## α-quartz SiO₂(101̄0) with 7.6 vicinal SiOH/nm², band of the O-H stretch of hydrogen-bonded OH bonded to Hf and Si (the lower in wavenumber of 2 such; one mode per cell) at the reacting site after the step O-H* + HfCl4 → O-HfCl3* + HCl, 1.3 nm² cell
rev-vdW-DF2 results
remark: not checked against measurements; the product may have lower forms
absolute IR intensity A per cell (E-field perpendicular to the surface): 4.4 km/mol

## amorphous InGaZnO4 with 6.9 OH per nm², band of the bend of OH bonded to Ga (mixed with the bend of OH bonded to two Zn; the higher in wavenumber of 2 such; one mode per cell) at the reacting site before the step O-H* + O-AlMe2* → (O)2AlMe* + CH4 (earlier: AlMe3 monomer binds at O-H and loses Me as CH4), 1.2 nm² cell
rev-vdW-DF2 results
remark: not checked against measurements; one small patch, and a learned potential made the glass
absolute IR intensity A per cell (E-field perpendicular to the surface): 2.0 km/mol

## otherwise H-covered Si(001)-2×1, band of the antisymmetric Ge-H stretch of GeH2 bonded to two Ge (one mode per cell) at the reacting site after the step Ge2H6(g) → Ge2H5* + H* (at the two atoms of one dimer (bare Ge and bare Ge)), 2.4 nm² cell
r²SCAN+rVV10 results
remark: not checked against measurements; the product may have lower forms
absolute IR intensity A per cell (E-field perpendicular to the surface): 9.3 km/mol

## β-Si₃N₄(0001) (NH₂: 6.0 nm⁻², NH: 6.0 nm⁻²), band of the symmetric Si-N stretch of NH bonded to two Si (mixed with the motion of the slab's own bonds; one mode per cell) at the reacting site after the step N-H* + SiCl4 → N-SiCl3* + HCl, 1.5 nm² cell
rev-vdW-DF2 results
remark: not checked against measurements; the product may have lower forms; less sure, as it couples to atoms that were held
absolute IR intensity A per cell (E-field perpendicular to the surface): 11 km/mol